Calculated properties

| crystal | case | method | remark | result |
|---|---|---|---|---|
| reactant complex of the gas-phase ligand exchange Ti(N(CH3)2)3Cp + AlH3 → TiH(N(CH3)2)2Cp + AlH2(N(CH3)2) | S = 0 | ωB97M-V//ωB97X-D3(BJ) | not checked against measurements | 298 K enthalpy referenced to the isolated reactants -127.0 kJ/mol |
| clean (0001)-oriented α-Al2O3 surface | surface Al atom (bonded to 3 O, and to C of the adsorbate; 0.2 Å above the adsorbate-free surface's top heavy atom) beside intact adsorbed GaEt3, adsorbate coverage of 0.73 per nm² | PBEsol ΔSCF on r2SCAN+rVV10 geometries | its lab check passed, but had no case like this; its calibration, in a metal, may not carry over; at best metastable, as a reacted form is lower | Al 2p3/2 core-level binding energy (CLBE, from the surface's pre-adsorption vacuum level, aligned to one measured peak) 78.85 eV |
| CCC(ads) on Ni(111) | - | optB88-vdW//rev-vdW-DF2 | the same calculation in rev-vdW-DF2 missed its lab check | reaction energy of formation from gaseous CH4 and gaseous H2 5.34 eV |
| a single F adatom on bare AlN(10-10) | - | transition-state theory on r2SCAN+rVV10 | this method missed its lab check on barriers | single-path hopping rate in the second most favourable direction at 25 °C 1.5e-40 s⁻¹; single-path hopping rate in the second most favourable direction at 100 °C 7.3e-30 s⁻¹; single-path hopping rate in the second most favourable direction at 250 °C 1.2e-17 s⁻¹; single-path hopping rate in the second most favourable direction at 400 °C 7e-11 s⁻¹ |